Simulation summary

[DFT-PBEsol] WC [P-6m2], randomly placed W vacancies, 5.9 per 100 lattice sites, or 12% of the W sites (remark: some light atoms bonded to each other): typical nearest-neighbour W–W separation = 2.79 Å, typical separation of W from its nearest C neighbour = 2.12 Å, typical nearest-neighbour C–C separation = 2.74 Å
[DFT-PBEsol] ditantalum nitride (Ta2N) [P-3m1], randomly distributed W_Ta substitutional defects, 3.0 defects per 100 lattice sites, i.e. 5% of the Ta sublattice: typical nearest-neighbour W–W separation = 3.47 Å, typical separation of W from its nearest N neighbour = 2.15 Å, typical separation of W from its nearest Ta neighbour = 2.93 Å, typical nearest-neighbour N–N separation = 3.05 Å, typical separation of N from its nearest Ta neighbour = 2.15 Å, typical nearest-neighbour Ta–Ta separation = 2.94 Å